Computed values

Lu₂TiO₅ [#62]; DFT-HSE06; calculated band gap 5.17 eV
Mg₂Zn₁₆P₆Se₉ [#22]; DD-RSH-CAM with spin-orbit coupling; calculated band gap 1.75 eV
ZnBeSe₂ [#115]; DFT-HSE06; calculated band gap 3.55 eV
Zn₂TiGeO₆ [#146]; DFT-HSE06; calculated band gap 4.51 eV
Lu2MgS4 [Fd-3m]; HSEsol; calculated band gap 2.76 eV
Hf₂O₃S [#129]; r2SCAN+rVV10; calculated band gap 2.57 eV
La₄Gd₁₂Al₁₆O₄₇ [#6]; DFT-HSE06; calculated band gap 2.86 eV
ordered Cd₀.₈Zn₀.₂Te [#160]; HSE06+D3; calculated band gap 1.68 eV [experiment: Cd0.8Zn0.2Te (alloy, F-43m): optical gap 1.57 eV (300 K, transmission cut-on energy, optical transmission)]
CuGaGe2N4 [I-4]; DD-RSH-CAM with spin-orbit coupling; calculated band gap 2.21 eV
RbSbF₆ (rubidium hexafluoroantimonate) [#148]; DFT-HSE06; calculated band gap 7.75 eV
Mg2GeS4 [Fd-3m]; DFT-r2SCAN; calculated band gap 0.68 eV
Ba3Ge4Te [I4/mcm]; HSEsol; calculated band gap 0.84 eV
MgZnSnO₄ [#74]; DFT-HSE06; calculated band gap 3.94 eV
Y₂Bi₄O₈Te [#132]; HSE06 with spin-orbit coupling; calculated band gap 0.91 eV
In₃TaS₄ [#217]; DFT-HSE06; calculated band gap 2.70 eV
beta-mercury tetraborate; DFT-HSE06; calculated band gap 3.55 eV
Mg₁₃AlTe₇Se₇ [#146]; HSEsol; calculated band gap 0.00 eV
Al2SnF8 [P2/c]; DFT-r2SCAN; calculated band gap 5.17 eV
AcRhSi₃ [#65]; DFT-r2SCAN; calculated band gap 0.00 eV
Nd₁₀SiO₄(AsO₄)₉ [#82]; DFT-HSE06 (remark: 4f levels left out); calculated band gap 0.00 eV
Tl₃PS₄ (thallium tetrathiophosphate) [#62]; DFT-HSE06; calculated band gap 2.63 eV [experiment: band gap 2.0 eV (from S K emission and absorption edges, error 0.2 eV, X-ray emission and absorption)]
TlCuZn₁₀S₁₂ [#8]; r2SCANh; calculated band gap 1.10 eV
(NO₂)SbF₆ (nitronium hexafluoroantimonate) [#65]; r2SCAN+rVV10; calculated band gap 4.30 eV
BaTbCuSeS2 [Pnma]; DFT-HSE06 (remark: 4f levels left out); calculated band gap 1.95 eV